When rhombohedral EuNi12B6 in R-3m, No. 166 is calculated with r2SCAN meta-GGA, the imaginary dielectric function ε2 (interband only) at 3 eV is 9.7 and the imaginary dielectric function ε2 (interband only) at 5 eV is 7.4. When hexagonal Y2BiAs in P63/mmc, No. 194 is calculated with r²SCAN+rVV10, the imaginary dielectric function ε2 (interband only) at 3 eV is 15 and the imaginary dielectric function ε2 (interband only) at 5 eV is 8.7. We ran r²SCAN+rVV10 on Ge2SbSe3 in P21/m and found that its imaginary dielectric function ε2 (interband only) at 3 eV is 15 and its imaginary dielectric function ε2 (interband only) at 5 eV is 11. When monoclinic Sc5GeO5 in C2/m, No. 12 is calculated with r2SCAN meta-GGA, the imaginary dielectric function ε2 (interband only) at 0.5 eV is 6.7, the imaginary dielectric function ε2 (interband only) at 0.75 eV is 2.8, the imaginary dielectric function ε2 (interband only) at 1 eV is 1.6, the imaginary dielectric function ε2 (interband only) at 1.25 eV is 2.8, the imaginary dielectric function ε2 (interband only) at 1.5 eV is 2.8 and the imaginary dielectric function ε2 (interband only) at 2 eV is 2.7.